DFT results

At the r²SCAN+rVV10 level, the etch step (*O)3SiF + H2O(g) → (*O)2SiF(OH) + *OH (H2O breaking the Si-O back bond) on amorphous SiO2 slab carrying 4.1 F atoms per nm² of surface (site: Si, initial bonds: F 1.56 Å, O 1.61 Å, O 1.62 Å, O 1.64 Å, bond broken: 1.62 Å, cell area: 1.45 nm²) (remark: one patch of a glass that a learned potential made; one site of one small amorphous model; the surface is metastable, as it has a lower form; charges from the smooth valence density) shows a combined Bader charge at the saddle point of the atoms originally in the gas phase of -0.01 e and a total Bader charge of the gas-derived atoms in the adsorbed product state of -0.09 e.